Calculated properties

formula & symmetry & system & functional & remark & substitution energy [eV] \\
\hline
rock salt calcium oxide & Fm-3m, no. 225 & As substitutional on O, 1/16 substitution & HSE06 & doubtful: it includes the strain energy of another functional's geometry & 8.36 \\
Pd₃As & P1, no. 1 & P substitutional on As, 1/8 substitution & MACE-MPA-0 (machine-learned potential) & - & -0.34 \\
Sn₅Ge₂Si₅ & P1, no. 1 & Ga substitutional on Sn (site 1 of 5), 1/10 substitution & TM & doubtful: it includes the strain energy of another functional's geometry & -0.16 \\
Pt₂Zn₃Ge₂ & P6₃/mmc, no. 194 & Al substitutional on Zn (9-fold site), 1/18 substitution & PBEsol & - & -0.60 \\